r2SCAN+rVV10 gives a neutral As atom on N's site in H-covered AlN(0001) (H on three top atoms in four, 1.00 nm² cell) a mean length of the As atom's bonds to the host (in the sixth atomic layer) of 2.38 Å.